First-principles data

NaZnRhF6 (space group P-31c) / DFT-r2SCAN / electron density of states mass: 32 m_e / effective density of conduction states at 300 K: 4.6e+21 per cm³ / distance to the next conduction band: 0.00 eV / hole mass: 34 m_e / hole density of states mass: 38 m_e / effective density of valence states at 300 K: 5.9e+21 per cm³
Ba3CdRuO6 (space group R-3c) / DFT-r2SCAN / electron density of states mass: 2.0 m_e / effective density of conduction states at 300 K: 6.9e+19 per cm³ / distance to the next conduction band of its spin: 0.22 eV / distance to the conduction bottom of the other spin: 1.49 eV / hole mass: 6.0 m_e / hole density of states mass: 5.5 m_e